Computed values

| Crystal | Space group | Case | Method | Remark | Lowest optical-branch frequency at the BZ center (negative for an imaginary mode) [1/cm] |
|---|---|---|---|---|---|
| IrCuZnSn | #119 | - | GGA-PBEsol | - | 92.09 |
| TiAlH6 | #148 | at the lattice parameters of CrAlH6 | r²SCAN | doubtful: the run may have ended in a false, metastable or unconverged electronic or spin state | -613.5 |